Simulation summary

a-SiO2 at a surface coverage of 4.1 OH/nm², reaction O-H* + SiH3(NiPr2) → O-SiH2(NiPr2)* + H2 (first ligand exchange), in-plane supercell area of 1.45 nm² by r2SCAN+rVV10 (remark: this method missed its lab check on barriers; includes a rearrangement after desorption; one patch of a glass that a learned potential made) -> overall ΔE‡ including the desorption step (greatest rise from any state to any that follows it) 1.45 eV
Si(111) with a full layer of H, one on each top Si atom, etch step (*Si)SiHCl2 + H(g) → *Si• + SiH2Cl2(g) (H• breaking the last Si-Si back bond), surface area of 1.15 nm² per cell by RPBE//r2SCAN+rVV10 (remark: r2SCAN+rVV10 missed its lab check on barriers; no saddle was found; semilocal DFT tends to lower or remove radicals' barriers) -> Ea,overall (largest rise from any state to a later one, incl. desorption) 0.00 eV